Calculated properties

HSEsol gives monoclinic Ta2VTiC4 (P2/m, #10) a density of electronic states g(E) within roughly 0.2 eV on either side of the Fermi level of 0.302 states/eV per atom.